Computed values

formula & space group & method & HSE06 VBM valley splitting [meV] & proportion of Rashba-type spin texture at the CB edge calculated with HSE06 [%] & relative weight of the Rashba component in the HSE06 valence-band-edge spin texture [%] \\
\hline
monoclinic N2O4 & P21/c & HSE06 with spin-orbit coupling & 0.000 & 0.00 & 0.00 \\
N & R-3c & HSE06 with spin-orbit coupling & 0.000 & 0.00 & 0.00 \\